Calculated properties

Mg2Cd2Se3Te on In2PAs at −0.6% strain, cation first, with As–Cd pairs; VASP (PBE) (remark: positive if it keeps its carrier in the second material); VBO: 0.876 eV; ΔEc: 0.181 eV
Si(111) surface with 2/3 ML H and 1/3 ML OH at a strain of −2%; VASP (PBE) (remark: counted from the hydrogen-terminated face); change in surface stress: 0.0445 N/m
Cu₂GeS₄Tl₂ (C2, #5); HSE06+D3; calculated electronic band gap: 1.56 eV
OsIr2B2 (I4/mmm), (103) surface; r2SCAN meta-GGA; adsorption energy E_ads of N at the r2SCAN level: -1.04 eV; adsorption energy E_ads of O at the r2SCAN level: -0.69 eV; E_ads(N) − E_ads(O) (r2SCAN): -0.35 eV